Calculated properties

Compound; Symmetry; Case; Functional; Result
(11-20)-oriented trigonal Cd3SeTe2 surface; P3m1; film thickness 9.2 Å; DFT (PBE); "average nearest-neighbor distance 2.730 Å; film thickness t from the outermost nuclear positions 7.588 Å; shortest interatomic distance d_min 2.624 Å"
sinoite (Si2N2O); -; (110) face, film thickness 14.2 Å; HSE06@PBE; ionization energy 7.70 eV
orthorhombic ordered Ta0.5Nb0.5N; Amm2; -; DFT (PBE); bulk modulus B0 331 GPa
TiO2; -; (001) film, about 14 Å thick, with S for the outermost O; DFT-LDA; ionization energy 7.34 eV